DFT results

## Cr2Rh2CoNi (Pm, monoclinic)
PBEsol results
density of states N(E) averaged over approximately EF ± 0.2 eV: 1.142 states/eV per atom

## Mg2Pd5P2 (P4/mmm)
PBEsol results
density of states N(E) averaged over approximately EF ± 0.2 eV: 0.225 states/eV per atom
Hill shear modulus: 52.69 GPa
VRH Young's modulus: 141.2 GPa
C11: 212.9 GPa
C12: 84.72 GPa
C13: 129.6 GPa

## Ru4AgGa5 (P4/mmm, tetragonal)
HISS results
density of states N(E) averaged over approximately EF ± 0.2 eV: 0.260 states/eV per atom

## Sr5CaCd4 (P4/mmm, tetragonal), +1% biaxial strain in the (001) plane
r²SCAN results
density of states N(E) averaged over approximately EF ± 0.2 eV: 0.807 states/eV per atom
ΔE vs. the undeformed cell: 0.752 meV/atom
direction-averaged in-plane stress σip (positive for tension): 0.427 GPa

## Hf2ZrTi3Ge2Si (Amm2)
r²SCAN results
density of states N(E) averaged over approximately EF ± 0.2 eV: 0.498 states/eV per atom

## SmCoGe (P4/nmm, tetragonal), on the lattice of SmCoSi
PBEsol results
density of states N(E) averaged over approximately EF ± 0.2 eV: 3.149 states/eV per atom
near-EF spin polarization: 78.13 %
maximum spin magnetic moment on a single atom: 5.500 μB

## Sc2CuC2 (C2/m, monoclinic), -3% uniaxial strain along [001]
TASK results
density of states N(E) averaged over approximately EF ± 0.2 eV: 0.250 states/eV per atom

## Ti4Ge3O (Cmmm, orthorhombic)
HSE12s results
density of states N(E) averaged over approximately EF ± 0.2 eV: 0.479 states/eV per atom